Computed values

The Fe$_\text{Ga}$-V$_\text{N}$ complex in wurtzite GaN (P6$_3$mc, hexagonal) (charge +3, spin 5/2, about C3v symmetry, nucleus: Ga with 4 N at 1.93 to 1.95 Å, 5.0 Å from the atom with the most spin, mean of 3 alike) was studied in HSE06 (remark: the isotropic part lacks core polarization), where its principal value of A(⁶⁹Ga) closest to zero equals 0.23 MHz, its intermediate-magnitude principal value of the ⁶⁹Ga hyperfine tensor equals 0.30 MHz and its ⁶⁹Ga A-tensor eigenvalue of largest magnitude equals 0.70 MHz.